First-principles data

r2SCAN run on Nd2MgGe2 (P4/mbm) finished: energy of formation = -0.9 eV/atom
r2SCAN run on CsY(NH2)4 (C2/c) finished: energy of formation = -0.6 eV/atom
r2SCAN+rVV10 run on tantalum(V) bromide (TaBr5) (C2/m) finished: energy of formation = -1.1 eV/atom; vs measured: TaBr5 (phase not stated): formation enthalpy = -598.3 kJ/mol (single crystal, 298 K)
r2SCAN+rVV10 run on Tl2AgScCl6 (R-3) finished: energy of formation = -1.7 eV/atom
r2SCAN+rVV10 run on La7Bi2SbN2 (I4/mmm) finished: energy of formation = -1.3 eV/atom
r2SCAN+rVV10 run on Cs2MoO2S2 (P21/c) finished: energy of formation = -1.8 eV/atom
r2SCAN+rVV10 run on KCrP2Se4S3 (C2) finished: energy of formation = -0.6 eV/atom
r2SCAN run on BaCaPd (P21/m) finished: energy of formation = -0.4 eV/atom
r2SCAN+U run on Cs2Ce3Br8 (P-1) finished: energy of formation = -2.0 eV/atom
r2SCAN run on YFe2B2 (P-1) finished: energy of formation = -0.3 eV/atom
r2SCAN+U+rVV10 run on CsRbCuBr4 (P21) finished: energy of formation = -1.4 eV/atom
r2SCAN run on K3NaZn2F9 (P-3m1) finished: energy of formation = -2.7 eV/atom
r2SCAN run on Ca3Zn2Si3 (Cmcm) finished: energy of formation = -0.5 eV/atom
r2SCAN run on RaBi2O6 (P-31m) finished: energy of formation = -1.5 eV/atom
r2SCAN+U run on LiCaCu2Cl6 (P-1) finished: energy of formation = -1.6 eV/atom
r2SCAN+rVV10 run on Na3Ba3AsP2 (P-62m) finished: energy of formation = -1.0 eV/atom
r2SCAN run on YTi2Ga4 (I4/mmm) finished: energy of formation = -0.6 eV/atom
r2SCAN run on SrPdIn2Sn (I4mm) finished: energy of formation = -0.6 eV/atom
r2SCAN run on YIrGa4Al (P4/mmm) finished: energy of formation = -0.6 eV/atom
r2SCAN+rVV10 run on C7H5BrCl2O2 (P-1) finished: energy of formation = -0.3 eV/atom
r2SCAN+U run on Li2Fe(HPO4)(PO4) (P21) finished: energy of formation = -2.3 eV/atom
r2SCAN+rVV10 run on Na2HgTe2 (Ibam) finished: energy of formation = -0.7 eV/atom
r2SCAN run on Y4CuSe3 (I4/mmm) finished: energy of formation = -1.6 eV/atom
r2SCAN run on La2Ir5P3 (Ibam) finished: energy of formation = -1.0 eV/atom